Computed values

r2SCAN+rVV10 run on a-SiO2 with an OH site density of 4.1 sites/nm², tetrakis(dimethylamido)hafnium adsorbed on a full inhibitor layer of butyl(dimethylamino)dimethylsilane (bound by SiMe2(nBu)(NMe2) + H* → SiC6H15* + C2H7N; 2.1 per nm²), in-plane cell area 1.45 nm² (remark: one patch of a glass that a learned potential made; the slab has a lower form) finished: shortest distance from the molecule's H to the surface's O = 2.32 Å, height of the precursor's Hf above the undisturbed layer's top heavy atom = 0.4 Å, net Bader charge of the adsorbed molecule = 0.02 e